## scandium-doped Hf0.5Zr0.5O2, monoclinic P21/c polymorph, 6.25% cation-site substitution, 1.56% of O sites vacant as compensation, in-plane lattice fixed to the polar phase's (111) plane at +2% biaxial strain, most stable orientation of this phase, one Hf15Zr15Sc2O63 special quasirandom structure
DFT (PBEsol) results
remark: not checked against measurements
calculated VBM–CBM gap (counting any defect levels): 3.59 eV

## hexagonal YRe2 [P63/mmc], at the r2SCAN equilibrium geometry
HSE06 hybrid DFT results
mean Fermi velocity v_F: 5.32 ×10⁵ m/s

## reaction NH* + O* → OH* + N* on Si-terminated C49-TiSi2(021) (axes a < c < b)
rev-vdW-DF2 results
remark: this method missed its lab check; the barrier may be too low, as DFT didn't follow the whole path
activation energy relative to the separately adsorbed reactants: 1.13 eV

## one Sc atom on free-standing monolayer h-BN with a six-atom hole (one ring), where it lands, in a periodic sheet of 66 atoms
r²SCAN+rVV10 results
HOMO energy relative to the vacuum level on the atom's side: -4.68 eV
lowest unoccupied molecular orbital (LUMO) energy with respect to the vacuum on the atom's side of the sheet: -3.11 eV

## free-standing (011) slab of nonpolar orthorhombic (Pbcn) ZrO2 with 7 cation layers, hkl relative to a 5.0 Å × 5.6 Å × 5.2 Å cell, unpassivated
r²SCAN on r²SCAN+rVV10 geometries results
remark: not checked against measurements
parent-crystal ΔE vs. bulk monoclinic (P21/c): 125.9 meV per cation

## H2S on the clean TiN(111) surface, Ti-terminated, adsorbed as the whole molecule, 1.08 per square nanometre
RPBE results
remark: the slab's magnetism is unchecked; at best metastable, as a reacted form is lower in r2SCAN+rVV10
shortest bond from adsorbate S to surface Ti: 2.49 angstrom

## adsorbate-free buckled-dimer Si(100)-p(2×2) surface, one impact of a neutral 50 eV Ar atom, 0° off normal, aimed 0.1 Å from the uppermost Si, initial line of flight 0.10 Å from top Si and 1.82 Å from Si at depth 1.4 Å, T_sub = 0 K, at the time step with the largest force on the projectile
r2SCAN meta-GGA results
remark: not checked against measurements; one trajectory, not a mean
potential energy referenced to the undisturbed surface and a distant projectile: 20.04 eV

## gas-phase reaction GaMe2(NEtMe) → GaHMe2 + MeN=CHMe
transition-state theory on ωB97M-V//PBE0-D3(BJ) results
remark: not checked against measurements
log10 of the high-pressure-limit rate constant in s⁻¹ at 200 °C: -4.2
log10 of the high-pressure-limit rate constant in s⁻¹ at 300 °C: -1.2
log10 of the high-pressure-limit rate constant in s⁻¹ at 400 °C: 1.0

## reaction Ru(dmpd)* + O* → Ru(CH3C(CH2)CHC(CH2)CH2)* + OH* on Ru(10-15), dmpd: 2,4-dimethylpentadienyl
rev-vdW-DF2 results
remark: this method missed its lab check
activation energy relative to the separately adsorbed reactants: 1.74 eV

## orthorhombic Si2N2O [Cmc21], P dopant on a Si site (P_Si), charge -2, spin 1/2, about C1 symmetry, nucleus: O with 1 Si at 1.62 Å and 1 P at 1.63 Å, 1.63 Å from the atom with the most spin
DD-PBE0 on HSE06 geometries results
remark: this charge is never the stable one
¹⁷O Fermi contact term: -7.16 MHz
¹⁷O axial hyperfine parameter b with A∥ = a + 2b: -9.92 MHz
oxygen-17 quadrupole coupling constant (QCC): -5.40 MHz
Voronoi spin population of the atom: 0.061 electrons

## amorphous InGaZnO4 generated with a cooling rate of 3 K/ps, In atom (bonded to 7 O; 3.69 Å from the defect) at interstitial H (charge +1; as a hydroxyl; nearest metals Zn at 2.4 Å, Zn at 2.4 Å, In at 2.5 Å, Ga at 2.6 Å and Ga at 2.9 Å)
r2SCAN meta-GGA results
remark: such values missed their lab check, which had only other elements; a learned potential made the glass; includes a lasting rearrangement of the glass
¹¹⁵In quadrupolar coupling constant C_Q: -142 MHz
electric field gradient asymmetry parameter: 0.61

## cubic zinc-blende AlN with 20.8% of the cations substituted by B, σ = 0, single SQS configuration, Al38B10N48
DFT-LDA results
remark: not checked against measurements
lattice parameter a: 4.191 angstrom

## adsorbed CHCCHCO on Co(0001)
detailed balance with unit sticking on rev-vdW-DF2 results
remark: this method missed its lab check on binding energies
log10(k_d/s⁻¹) for desorption at 200 °C: -22.0
log10(k_d/s⁻¹) for desorption at 300 °C: -14.7
log10(k_d/s⁻¹) for desorption at 400 °C: -9.6

## gas-phase dissociative electron attachment e⁻ + SMe → H2CS⁻ + H, parent molecule: methanethiyl radical
CCSD(T)//ωB97X-D3(BJ) results
remark: not checked against measurements
thermochemical threshold at 0 K: 1.71 eV

## amorphous-phase In2O3, O atom (neighbours In at 2.06 Å (which has 4 O), In at 2.21 Å (4 O), In at 2.24 Å (5 O); 2.84 Å from the defect) at an O vacancy (charge 0; the missing O was bonded to 3 In; nearest metals In at 1.7 Å, In at 2.0 Å, In at 2.6 Å, In at 3.8 Å and In at 3.8 Å), smeared by 1 eV, energy axis anchored to the peak position measured for ZnO
r²SCAN with a full core hole results
remark: such values missed their lab check; a learned potential made the glass; it may ionize in a larger cell
oxygen K-edge photoabsorption onset (defined by σ reaching 0.25 Mb): 530.33 eV
centre of gravity of the oxygen K-edge X-ray absorption spectrum over 528–548 eV: 538.09 eV
photon energy of the 1st of 6 absorption maxima at the oxygen K edge: 531.6 eV
O K-edge absorption peak energy (2nd of 6 peaks): 535.3 eV
O K-edge absorption peak energy (3rd of 6 peaks): 536.9 eV
oxygen K-edge absorption peak energy (4th of 6 peaks): 539.7 eV

## slab model of the monoclinic HfO2 (-111) surface (P21/c, free-standing, 6 cation layers), no adsorbates
r²SCAN+rVV10 results
remark: not checked against measurements
distance between cation planes 1 and 2, counting inward from the surface (average of top and bottom faces): 3.149 angstrom
distance between cation planes 2 and 3, counting inward from the surface (average of top and bottom faces): 3.137 angstrom
distance between cation planes 3 and 4, counting inward from the surface (average of top and bottom faces): 3.137 angstrom